First-principles data

ZnO, zinc-site tantalum, lowest-energy configuration for each charge state by DD-r2SCAN (remark: not checked against measurements) -> relaxation volume of the defect with charge +3, electron chemical potential at the VBM 18.3 Å³, relaxation volume at charge +3, Fermi level at the bottom of the conduction band 25.8 Å³, linear strain dependence of the formation energy under in-plane biaxial tension on (001), defect charge +3, Fermi level pinned at the valence band edge -285 meV/%, formation energy change per unit tensile strain under [100] uniaxial stress, q = +3, E_F at the valence band maximum -78 meV/%
Ni/Si-terminated NiSi(010) with one Si atom 3.3 Å below the surface replaced by Nb, shortest axis b, longest axis c by BEEF-vdW on rescaled rev-vdW-DF2 geometries (remark: the same calculation in rev-vdW-DF2 missed its lab check on pure metals) -> reaction energy ΔE for host + Nb(s) → Nb-substituted host + Si(s) 1.19 eV, solute segregation energy (zero at the corresponding site 5.0 Å deep, negative where this site is more stable) -0.68 eV
diamond(111) with one H on each top C atom, etch step (*C)3CH + CH3(g) → (*C)3C• + CH4(g) (CH3• taking H), 0.88 nm² slab model by HSE06-D3(BJ)//r2SCAN+rVV10 with a ωB97M-V cluster correction (remark: r2SCAN+rVV10 missed its lab check on barriers; semilocal DFT tends to lower or remove radicals' barriers) -> E_act (adsorbed reactants → TS) 0.54 eV, barrier height relative to the separated reactants 0.43 eV, ΔE‡_rev (adsorbed products → TS) 0.80 eV
initially bare hexagonal La2O3(0001), after replacing 1.7 O per nm² by 2 Br each, reaction O(surface) + Br2(g) → 2 Br(surface) + 1/2 O2(g), 1.20 nm² cell by HSE06//r2SCAN+rVV10 (remark: not checked against measurements) -> mean reaction energy between zero coverage and this coverage -1.16 eV
monoclinic HfO₂, defect pair of an interstitial copper atom and hafnium-site zirconium, charge 0, spin 1/2, about C1 symmetry, nucleus: O with 3 Hf at 2.10 to 2.29 Å, 1 Cu at 2.19 Å and 1 Zr at 2.24 Å, 2.24 Å from the atom with the most spin by r2SCAN on HSE06 geometries (remark: this charge is never the stable one; in a test radical the isotropic part was over 25% off the all-electron value) -> isotropic ¹⁷O HFCC -48.4 MHz, ¹⁷O anisotropic hfi parameter (A∥ − a)/2 -10.2 MHz
gas-phase oxidative addition WCp2 + N2H4 → W(NH2)2Cp2 by ωB97X-D3(BJ) -> distance between the formerly bonded N atoms in the product 2.57 Å, Mayer bond index of the former N–N bond in the product 0.00, interatomic distance R(W-N) of the newly created bond in the product 2.07 Å, Mayer bond order of the new W-N bond in the product 1.03, Hirshfeld charge of the tungsten atom in the product 0.41 e
amorphous indium gallium zinc oxide with an atomic ratio of In:Ga:Zn = 2:1:2, O atom (bonded to 1 Ga and 2 Zn at 1.80 to 1.95 Å), no defects, quench #6 by LAK on r2SCAN geometries (remark: such values missed their lab check; a learned potential made the glass; the sign means little, as η is near 1) -> ¹⁷O NMR quadrupolar coupling parameter C_Q -3.43 MHz
aqueous Hf-O scission with H₃PO₄ as the etching species (Hf(OH)₃-OHf(OH)₃ cluster for HfO₂), plus 6 explicit H2O, etchant conc. 1 M, route beginning with attachment of the incoming group to the metal by PBE0-D3(BJ)/SMD//B3LYP-D4 (remark: this method missed its lab check; no saddle was found, so a constrained structure stands in for it; includes the metal's uptake of water; the metal may hold too few waters; forms with a further bridge, which can be much lower, were left out) -> ΔG(isolated reactants → transition state 2) for cleavage of the Hf–O bond at 25 °C -94.6 kJ/mol
amorphous InZnO_x (In/Zn = 2/1), Zn atom (bonded to 4 O; to 5 O without the defect; 3.87 Å from the defect) at an O vacancy (charge +2; the missing O was bonded to 1 In and 3 Zn; nearest metals Zn at 1.9 Å, Zn at 2.3 Å, Zn at 2.4 Å, In at 2.5 Å and In at 3.3 Å) by HSE06 on r2SCAN geometries (remark: such values missed their lab check; a learned potential made the glass) -> C_Q(⁶⁷Zn) -24.4 MHz
F on O's site in amorphous In-Ga-Zn oxide (In:Ga:Zn = 5:1:3) by r²SCAN (remark: a learned potential made the glass; not checked against measurements; the sites that gave a value needn't be typical) -> width (standard deviation) of the distribution over sites of V_O filling energies (from half a molecule of F₂, charge going from +2 to +1, E_F = E_CBM) 0.40 eV
beta-Ga₂O₃, defect pair of gallium-site indium and gallium-site calcium, charge 0, spin 1/2, on the Ga site with 6 O at a mean 2.00 Å and the Ga site with 6 O at a mean 2.00 Å, about C1 symmetry, nucleus: Ga with 4 O at 1.81 to 1.90 Å, 1.9 Å from the atom with the most spin by PBEsol on HSE06 geometries -> ⁶⁹Ga quadrupole coupling constant 27.6 MHz, atomic spin population (Voronoi partitioning) -0.003 electrons
amorphous SiO₂ with a surface OH density of 4.1 nm⁻², gain peak (mostly the O-H stretch of OH bonded to Si) in the infrared difference spectrum (after less before, reacting groups only, field normal to the surface, 20 cm-1 line width) of the step (O)2Hf(NEtMe)2* + H2O → (O)2Hf(NEtMe)(OH)* + HNEtMe (earlier: Hf(NEtMe)4 binds at O-H and loses NEtMe as HNEtMe, then the grafted group loses NEtMe as HNEtMe to another O-H), A_cell = 1.5 nm² by r2SCAN+rVV10 (remark: not checked against measurements; one small patch, and a learned potential made the glass; the product may have lower forms) -> per-cell gain in infrared absorption intensity, given as that of one equally tall line 24 km/mol